Simulation summary

Within SevenNet-0 (machine-learned potential), Si on the Ga site in AlBGaInSb₄ (Cm, no. 8) (on 1 of 4 sublattice sites) is found to have a ΔE_sub of 0.75 eV.
Within PBE, Si on the Ge site (site 2 of 2) in Ge₂HfO₈Zr (I4̄, no. 82) (on 1 of 4 sublattice sites) (remark: doubtful: it includes the strain energy of another functional's geometry) is found to have a ΔE_sub of -3.14 eV.
Within r²SCAN, Zn on the Al site in AlGaP₂ (I4̄2d, no. 122) (on 1 of 8 sublattice sites) (remark: doubtful: it includes the strain energy of another functional's geometry) is found to have a ΔE_sub of 1.62 eV.
Si on the Ga site in Ag₂GaLi (Fm3̄m, no. 225) (on 1 of 8 sublattice sites) was studied in PET-OMAD-S (machine-learned potential), where its ΔE_sub equals 0.34 eV.